compound, symmetry, system, method, minimum Al–Te interatomic distance in charge state +1 [Å], "Al displacement from the ideal lattice site, charge state +1 [Å]", minimum Al–Te interatomic distance in charge state -1 [Å], "Al displacement from the ideal lattice site, charge state -1 [Å]"
cubic Mg3CdTe4, P-43m, "Al on the Mg site (Al_Mg), chemically ordered alloy", DD-RSH-CAM, 2.64, 0.01, 2.79, 1.86